## Cs<sub>2</sub>SnI<sub>3</sub>Br (I4mm)
GAM results
directionally averaged hole effective mass (harmonic mean): 0.156 m_0

## MgCd<sub>3</sub>Se<sub>2</sub>Te<sub>2</sub> (Cmm2)
TASK results
directionally averaged hole effective mass (harmonic mean): 0.400 m_0

## AlGaPSb (Cc)
AK13 results
directionally averaged hole effective mass (harmonic mean): 0.309 m_0

## Ca<sub>3</sub>Se<sub>2</sub>Te (P-3m1)
r2SCAN meta-GGA results
directionally averaged hole effective mass (harmonic mean): 0.448 m_0

## ZnCd<sub>5</sub>S<sub>2</sub>Te<sub>4</sub> (P3m1)
r2SCAN meta-GGA results
directionally averaged hole effective mass (harmonic mean): 0.302 m_0

## BiSb<sub>3</sub>S<sub>2</sub>Te<sub>4</sub> (R3m)
DFT-LDA results
remark: doubtful: the gap is so narrow that the bands may be inverted
directionally averaged hole effective mass (harmonic mean): 0.114 m_0

## Au2ZnSiS2Te2 (C2)
DFT (PBEsol) results
remark: doubtful
directionally averaged hole effective mass (harmonic mean): 0.671 m_0

## MgThN<sub>2</sub> (Pmmn)
rVV10+SOC results
directionally averaged hole effective mass (harmonic mean): 1.296 m_0
polycrystalline shear modulus in the Voigt-Reuss-Hill approximation: 52.94 GPa
Young's modulus E in the Hill approximation: 135.0 GPa
ν (Hill average): 0.275
longitudinal acoustic velocity (polycrystalline average): 4.834 km s⁻¹
S-wave velocity of the polycrystalline material: 2.694 km s⁻¹

## In<sub>2</sub>PbBr<sub>6</sub> (R3)
rVV10 results
directionally averaged hole effective mass (harmonic mean): 1.426 m_0
polycrystalline shear modulus in the Voigt-Reuss-Hill approximation: 5.08 GPa
Young's modulus E in the Hill approximation: 13.34 GPa
C<sub>11</sub>: 21.30 GPa
C<sub>12</sub>: 8.10 GPa

## Cd<sub>2</sub>Zn<sub>2</sub>S<sub>3</sub>Se (P3m1)
DFT (PBEsol) results
directionally averaged hole effective mass (harmonic mean): 0.330 m_0
polycrystalline shear modulus in the Voigt-Reuss-Hill approximation: 21.06 GPa
Young's modulus E in the Hill approximation: 56.91 GPa
C<sub>11</sub>: 89.82 GPa
C<sub>12</sub>: 47.92 GPa

## YTlSTe (R3m)
r2SCAN meta-GGA results
directionally averaged hole effective mass (harmonic mean): 0.340 m_0

## Be<sub>2</sub>Si<sub>2</sub>P<sub>3</sub>Sb (C2)
LAK results
directionally averaged hole effective mass (harmonic mean): 0.297 m_0

## Rb2AuCuS2 (C2/m)
r2SCAN meta-GGA results
remark: doubtful
directionally averaged hole effective mass (harmonic mean): 0.478 m_0

## Li<sub>5</sub>GaO<sub>4</sub> (P2/m)
MS-PBEl results
remark: doubtful
directionally averaged hole effective mass (harmonic mean): 1.504 m_0

## KNa<sub>3</sub>Te<sub>2</sub> (P-4m2)
HLE16 results
remark: doubtful
directionally averaged hole effective mass (harmonic mean): 1.748 m_0

## BaRaPb<sub>2</sub>F<sub>8</sub> (P4/mmm)
DFT (PBEsol) results
directionally averaged hole effective mass (harmonic mean): 2.668 m_0
polycrystalline shear modulus in the Voigt-Reuss-Hill approximation: 23.57 GPa
Young's modulus E in the Hill approximation: 63.25 GPa
ω<sub>max</sub>(Γ) of the simulation cell: 323.4 cm-1
mixing enthalpy with respect to Pm-3m BaRa<sub>3</sub>F<sub>8</sub> and Pm-3m BaPb<sub>3</sub>F<sub>8</sub>: 8.601 meV/atom
ν (Hill average): 0.342

## Mg<sub>3</sub>BiI<sub>3</sub> (Pm)
r2SCAN meta-GGA results
directionally averaged hole effective mass (harmonic mean): 0.360 m_0
polycrystalline shear modulus in the Voigt-Reuss-Hill approximation: 6.09 GPa
Young's modulus E in the Hill approximation: 15.79 GPa
ν (Hill average): 0.296
longitudinal acoustic velocity (polycrystalline average): 2.334 km s⁻¹

## In<sub>3</sub>Ga<sub>2</sub>Al<sub>2</sub>Sb<sub>7</sub> (R3m)
r2SCAN meta-GGA results
remark: doubtful: the gap is so narrow that the bands may be inverted
directionally averaged hole effective mass (harmonic mean): 0.064 m_0

## Ga<sub>5</sub>NP<sub>4</sub> (Imm2)
DFT-LDA results
remark: doubtful: the gap is so narrow that the bands may be inverted
directionally averaged hole effective mass (harmonic mean): 0.330 m_0

## Rb<sub>2</sub>Mg<sub>2</sub>AsBi (P4mm)
TASK results
directionally averaged hole effective mass (harmonic mean): 0.595 m_0

## YAgSSe (Cmm2)
r2SCAN meta-GGA results
directionally averaged hole effective mass (harmonic mean): 0.601 m_0
energy per atom referenced to the P21 structure: 0.45 meV/atom

## SrCa<sub>2</sub>N<sub>2</sub> (P-3m1)
PBEsol+SOC results
directionally averaged hole effective mass (harmonic mean): 1.443 m_0

## PdTl2Br6 (Fm-3m)
DFT-LDA results
remark: doubtful: the gap is so narrow that the bands may be inverted
directionally averaged hole effective mass (harmonic mean): 1.133 m_0

## InGaSe<sub>3</sub> (P2<sub>1</sub>/m)
rVV10 results
remark: doubtful: the gap is so narrow that the bands may be inverted
directionally averaged hole effective mass (harmonic mean): 0.570 m_0

## Mg<sub>2</sub>CdS<sub>2</sub>Se (Cmc2<sub>1</sub>)
AM05 results
directionally averaged hole effective mass (harmonic mean): 0.621 m_0

## ZnSn3O4 (Pmm2)
TASK results
directionally averaged hole effective mass (harmonic mean): 0.592 m_0

## MgZn4Te4S (I-4)
DFT-LDA results
directionally averaged hole effective mass (harmonic mean): 0.253 m_0

## Cd<sub>4</sub>Zn<sub>3</sub>Se<sub>7</sub> (R3m)
r2SCAN meta-GGA results
directionally averaged hole effective mass (harmonic mean): 0.312 m_0

## CuAl<sub>2</sub>AsSe<sub>2</sub> (I-4m2)
r2SCAN meta-GGA results
directionally averaged hole effective mass (harmonic mean): 0.450 m_0

## Mg4ZnO5 (Immm)
MS2 results
remark: doubtful
directionally averaged hole effective mass (harmonic mean): 2.062 m_0

## InGaAlPTe<sub>3</sub> (Cm)
HSE06 hybrid DFT results
remark: doubtful
directionally averaged hole effective mass (harmonic mean): 0.391 m_0

## CdMg<sub>3</sub>STe<sub>3</sub> (R3m)
r2SCAN+rVV10 results
remark: doubtful
directionally averaged hole effective mass (harmonic mean): 0.430 m_0